Task: estimate the DFT (LDA) result for silicon-doped tetragonal ZrO2 (P42/nmc) with 6.25% of cation sites taken by Si and 1.56% of O sites empty without charge compensation (fully relaxed, single Zr30Si2O63 SQS) (remark: the same calculation in r2SCAN+rVV10 missed its lab check).
Answer: energy relative to the polar orthorhombic Pca2_1 phase -46.8 meV per formula unit